Computed values

crystal	space group	case	theory	result
K4PbO4 (potassium lead oxide)	P-1, triclinic	-	DFT-r2SCAN	average on-site harmonic force constant for potassium 45 N/m; average on-site harmonic force constant for lead 360 N/m; average on-site harmonic force constant for oxygen 115 N/m
LaSb3O9	Cmcm, orthorhombic	-	DFT-r2SCAN	average La vibrational frequency ω_av 117 1/cm; average Sb vibrational frequency ω_av 245 1/cm; average O vibrational frequency ω_av 462 1/cm
Ag3CrSe4 (silver chromium selenide)	P-43m, cubic	-	r2SCAN+rVV10	vibrational free energy at 50 K 22 meV/atom; vibrational free energy at 100 K 14 meV/atom; vibrational free energy at 200 K -16 meV/atom; vibrational free energy at 298 K -57 meV/atom; vibrational free energy at 600 K -225 meV/atom; vibrational free energy at 1000 K -508 meV/atom
NaC6O2Br4	P2_1/c, monoclinic	at 300 kelvin	r2SCAN+rVV10	κ_lat 0.85 W/m·K; isotopically pure lattice thermal conductivity 0.86 W/m·K; lattice thermal conductivity including grain-boundary scattering (100 nm grains) 0.78 W/m·K; lattice thermal diffusivity (D_lat) 0.55 mm²/s; volumetric specific heat at constant volume 1.56 MJ/(m³ K); heat-capacity-weighted mean anharmonic linewidth relative to frequency (%) 3.6